ordered AgIn₀.₅Ga₀.₅O₂ (space group P-3m1), (10-10) facet, AgO₂-terminated, with InGa beneath, from the bulk band edges; HSE06; EA 4.7 eV
CuAu-ordered In₀.₅Ga₀.₅P (space group P-4m2), (100) facet, InP-terminated, with GaP beneath, from the bulk band edges; r2SCAN; EA 3.8 eV
BaLaAlO4 (space group P212121), (010) surface, ending in half a plane of La2O2 over BaO, pattern: 1 of 2 that end so, from the bulk band edges; HSE06; EA -1.1 eV
hexagonal tungsten bronze-type aluminium trifluoride, (001) facet, terminated by a half layer of F, with F and Al beneath, from the bulk band edges; HSE06; EA 3.0 eV
omeiite (As₂Os), (010) facet, As-terminated, with Os beneath, from the bulk band edges; r2SCAN; EA 4.7 eV
diantimony trisulfide (space group P2₁/m), (011) facet, terminated by 2 Sb, with S beneath, from the bulk band edges; r2SCAN+rVV10; EA 3.8 eV
caesium nickel chloride (space group P6₃/mmc), (10-10) facet, Cs-terminated, with Cl beneath, from the bulk band edges; r2SCAN+U+rVV10; EA 2.7 eV
NaPrTe2 (space group Fd-3m), (211) surface, ending in half a plane of NaPrTe2 over NaPrTe2, from the bulk band edges; r2SCAN+rVV10 (remark: 4f levels left out); EA 3.7 eV
BaWS4 (space group P21/c), (010) surface, ending in S over S and S, from the bulk band edges; r2SCAN+rVV10; EA 4.5 eV
BiCaO₆SrY (space group P-1), (100) facet, O-terminated, with O, O and Ca₂YBi beneath, from the bulk band edges; HSE06; EA 3.2 eV
GaZr2(PO4)3 (space group R-3c), (01-12) surface, ending in half a plane of GaO2 over PO2, from the bulk band edges; HSE06; EA 2.4 eV
CdCu₂GeSSe₃ (space group Cm), (010) facet, terminated by a half layer of CuSe, with CdGeSeS beneath, from the bulk band edges; r2SCAN; EA 5.2 eV